Relaxed structures from a DFT study of an ordered monolayer of the alkene C6H12 (Ge-H* + R-CH=CH2 → Ge-CH2CH2R*, R = butyl) on Ge(111), with one H on each top Ge atom

They can include metastable forms, forms that only their symmetry keeps from distorting, and reference structures, such as a clean host or a free molecule. Many lattices were held, and may come from another functional. Learned potentials proposed many of the starting structures, and made any amorphous part.

A slab (12 C, 18 Ge and 30 H atoms), relaxed in rev-vdW-DF2 with the first 9 atoms held:
60
Lattice="1.9999 10.3921 0 -3.9999 0 0 0 0 36" pbc="T T F"
H 0 0 1
H -2 3.464 1
H 0 6.928 1
Ge 0 0 2.541
Ge -2 3.464 2.541
Ge 0 6.928 2.541
Ge 0 2.309 3.358
Ge -2 5.773 3.358
Ge 0 9.237 3.358
Ge 0.001 2.298 5.826
Ge -2.009 5.765 5.816
Ge 0.001 9.229 5.817
Ge -1.998 1.14 6.672
Ge -0.011 4.613 6.657
Ge -1.999 8.073 6.652
Ge -2.002 1.114 9.14
Ge -0.017 4.614 9.119
Ge -2.003 8.057 9.108
Ge -2.021 3.441 9.891
Ge -0.002 6.915 9.955
Ge -1.997 10.354 9.971
H -2.054 3.466 11.453
C 0.079 7.003 11.962
C -1.953 10.266 11.977
H 1.138 7.179 12.215
H -0.468 7.92 12.232
H 1.401 9.419 12.269
H -0.92 9.991 12.254
H -1.386 1.455 12.365
H 0.065 4.882 12.429
H 0.293 1.98 12.458
H -1.524 5.634 12.462
C -0.384 1.141 12.709
C -0.467 5.803 12.734
C -0.424 0.948 14.227
C -0.36 5.955 14.263
H -1.825 7.559 14.381
H -1.13 0.126 14.463
H -1.776 2.608 14.531
H -0.154 8.107 14.522
H -3.435 0.607 14.587
H 0.689 5.793 14.579
H -0.944 5.142 14.732
H -0.077 2.997 14.817
C -0.844 7.295 14.823
C -0.841 2.212 14.977
C -0.969 7.286 16.348
C -1.051 1.998 16.476
H 1.616 8.939 16.502
H -1.816 1.213 16.621
H -1.689 6.501 16.647
H -2.391 3.698 16.749
H -0.685 9.426 16.664
H 0 6.99 16.792
H -0.123 1.603 16.928
C -1.409 8.634 16.916
C -1.48 3.272 17.204
H -0.696 4.044 17.154
H -1.504 8.605 18.013
H -1.696 3.082 18.268

A slab (12 C, 18 Ge and 30 H atoms), relaxed in rev-vdW-DF2 with the first 9 atoms held:
60
Lattice="-5.9999 3.464 0 -5.9999 -3.464 0 0 0 36" pbc="T T F"
H -8 0 1
H -4 0 1
H 0 0 1
Ge -8 0 2.541
Ge -4 0 2.541
Ge 0 0 2.541
Ge -6 -1.155 3.358
Ge -2 -1.155 3.358
Ge -4 2.309 3.358
Ge -5.989 -1.15 5.811
Ge -7.995 2.3 5.812
Ge -4.02 2.309 5.822
Ge -7.997 -2.304 6.599
Ge -6.016 1.142 6.697
Ge -9.992 1.156 6.663
Ge -7.98 -2.285 9.029
Ge -9.983 1.155 9.126
Ge -6.029 1.146 9.181
Ge -6.012 -3.444 9.904
Ge -3.955 0.035 9.869
Ge -8.035 -0.051 10.011
H -3.833 0.133 11.425
C -6.004 -3.355 11.9
H -5.764 -1.203 12.026
C -8.242 -0.332 12.012
H -4.264 -2.091 12.099
H -7.778 -1.302 12.246
H -9.324 -0.455 12.182
H -1.052 0.062 12.24
H -5.505 2.66 12.268
C -5.31 -2.118 12.442
H -6.582 0.903 12.596
H -8.121 1.753 12.553
C -7.652 0.797 12.852
C -5.33 -2.043 13.964
H -3.588 -0.776 14.092
H -5.107 0.101 14.081
H -6.376 -2.065 14.326
H -10.858 0.51 14.38
C -7.768 0.658 14.38
C -4.619 -0.802 14.489
H -7.306 -0.29 14.706
H -8.829 0.59 14.673
H -1.567 -0.684 14.759
H -6.046 1.907 14.767
C -7.099 1.837 15.1
C -4.582 -0.722 16.01
H -2.829 0.558 16.136
H -4.361 1.437 16.137
H -4.094 -1.63 16.408
H -5.615 -0.754 16.401
C -3.864 0.529 16.507
C -7.135 1.785 16.63
H -0.923 0.469 16.999
H -6.66 0.854 16.98
H -8.181 1.729 16.974
H -5.387 3.051 16.999
C -6.447 2.983 17.289
H -3.83 0.586 17.607
H -6.487 2.914 18.387

A slab (12 C, 18 Ge and 30 H atoms), relaxed in rev-vdW-DF2 with the first 9 atoms held:
60
Lattice="1.9999 10.3921 0 -3.9999 0 0 0 0 36" pbc="T T F"
H 0 0 1
H -2 3.464 1
H 0 6.928 1
Ge 0 0 2.541
Ge -2 3.464 2.541
Ge 0 6.928 2.541
Ge 0 2.309 3.358
Ge -2 5.773 3.358
Ge 0 9.237 3.358
Ge -0.005 2.284 5.845
Ge -2.006 5.746 5.812
Ge 0.003 9.251 5.808
Ge -1.996 8.071 6.578
Ge -2.006 1.145 6.741
Ge -0.008 4.599 6.668
Ge -1.99 8.091 9.004
Ge -0.004 4.602 9.135
Ge -2.014 1.138 9.247
Ge 0.015 6.954 9.816
Ge -2.008 3.484 10.009
Ge -2.014 10.311 10.013
H 0.047 7.081 11.373
C -2.049 3.592 12.012
H -1.307 8.932 12.019
C -1.958 9.825 11.969
H -2.25 5.748 12.238
H -3.078 3.342 12.321
H -0.587 5.169 12.276
H 1.027 9.494 12.251
H -1.401 2.781 12.386
H -2.463 0.882 12.521
C -1.611 4.925 12.611
H -0.111 1.406 12.841
C -3.441 0.527 12.889
C -1.633 4.916 14.142
H -0.231 6.555 14.332
C -3.284 0.118 14.357
H -0.571 9.666 14.43
H -0.962 4.113 14.507
H -2.645 4.646 14.5
H -1.924 7.04 14.46
H 1.752 10.131 14.747
H -1.854 1.682 14.783
C -1.207 6.248 14.758
H -3.525 2.124 15.128
C -2.798 1.291 15.211
C -1.099 6.197 16.282
H 0.285 7.87 16.483
H -0.373 5.41 16.564
C -2.576 0.966 16.688
H -2.068 5.877 16.707
H -1.422 8.317 16.677
H -1.834 0.151 16.775
C -0.681 7.531 16.895
H -3.511 0.573 17.126
H -1.162 2.584 17.067
H -2.847 2.997 17.443
C -2.102 2.184 17.481
H -0.575 7.466 17.989
H -1.926 1.94 18.541

A slab (6 C, 12 Ge and 16 H atoms), relaxed in rev-vdW-DF2 with the first 6 atoms held:
34
Lattice="0 6.9281 0 -3.9999 0 0 0 0 36" pbc="T T F"
H 0 0 1
H -2 3.464 1
Ge 0 0 2.541
Ge -2 3.464 2.541
Ge 0 2.309 3.358
Ge -2 5.773 3.358
Ge -0.004 2.312 5.816
Ge -1.997 5.757 5.826
Ge -2.004 1.144 6.632
Ge -3.996 4.607 6.695
Ge -2.002 1.143 9.08
Ge 0 4.582 9.174
Ge -0.004 6.927 9.891
Ge -1.998 3.404 9.987
H -0.016 0.114 11.451
C -1.954 3.347 11.994
H -1.721 5.5 12.027
H -2.65 2.563 12.341
H -0.935 3.03 12.28
H -3.358 4.951 12.343
C -2.299 4.722 12.562
H -1.688 0.1 13.86
C -2.055 4.909 14.062
H -3.364 6.625 14.23
H -1.011 4.635 14.307
C -2.319 6.359 14.48
H -2.698 4.219 14.642
H -1.637 1.852 15.698
C -2.058 6.656 15.955
H -3.333 1.494 16.079
H -1.019 6.375 16.206
C -2.294 1.199 16.298
H -2.705 6.014 16.582
H -2.101 1.412 17.36

A slab (6 C, 12 Ge and 16 H atoms), relaxed in rev-vdW-DF2 with the first 6 atoms held:
34
Lattice="0 6.9281 0 -3.9999 0 0 0 0 36" pbc="T T F"
H 0 0 1
H -2 3.464 1
Ge 0 0 2.541
Ge -2 3.464 2.541
Ge 0 2.309 3.358
Ge -2 5.773 3.358
Ge -0.002 2.309 5.818
Ge -1.998 5.757 5.824
Ge -2.002 1.141 6.638
Ge -3.997 4.607 6.689
Ge -2.005 1.159 9.088
Ge -3.977 4.6 9.166
Ge -0.006 0.006 9.901
Ge -1.976 3.433 9.977
H -0.016 0.07 11.465
C -2.068 3.242 11.966
H -3.047 2.764 12.16
H -1.298 2.51 12.271
H -2.568 5.332 12.292
H -0.906 4.92 12.708
C -1.945 4.546 12.756
H -2.179 0.344 13.782
H -3.802 6.638 14.034
H -3.434 4.005 14.2
C -2.38 4.344 14.212
H -1.804 3.507 14.648
C -2.854 6.861 14.556
C -2.267 5.566 15.131
H -3.591 1.882 15.225
H -1.212 5.736 15.406
C -3.106 0.985 15.636
H -2.166 1.3 16.117
H -2.787 5.329 16.078
H -3.76 0.58 16.427

A slab (6 C, 12 Ge and 16 H atoms), relaxed in rev-vdW-DF2 with the first 6 atoms held:
34
Lattice="0 6.9281 0 -3.9999 0 0 0 0 36" pbc="T T F"
H 0 0 1
H -2 3.464 1
Ge 0 0 2.541
Ge -2 3.464 2.541
Ge 0 2.309 3.358
Ge -2 5.773 3.358
Ge -3.998 2.307 5.816
Ge -2.007 5.757 5.822
Ge -1.997 1.139 6.637
Ge -0.008 4.605 6.685
Ge -1.99 1.15 9.087
Ge -3.993 4.591 9.158
Ge -3.988 6.924 9.898
Ge -1.996 3.423 9.973
H -3.976 0.061 11.462
C -2.11 3.284 11.966
H -3.151 2.978 12.179
H -2.219 5.445 12.21
H -1.466 2.446 12.289
H -0.663 4.744 12.63
C -1.751 4.574 12.706
H -0.716 6.903 13.614
H -2.362 0.45 14.034
C -2.203 4.529 14.174
H -3.303 4.577 14.178
C -1.417 0.069 14.464
H -1.953 3.541 14.598
H -0.53 2.005 14.989
C -1.632 5.62 15.098
C -0.853 1.071 15.473
H -0.663 5.284 15.509
H -3.977 0.649 15.992
H -2.296 5.725 15.978
H -1.599 1.329 16.243
